DFT results

CsCd<sub>4</sub>P<sub>3</sub> (space group #166); PET-OMAD-S (machine-learned potential); V/N: 25 Å3/atom
TiMoS<sub>2</sub>Te<sub>2</sub> (space group #156), tin incorporated on the titanium sublattice, 1 in 4; LDA; electronic DOS in a window of about ±0.4 eV centered on the Fermi energy: 0.394 states/eV per atom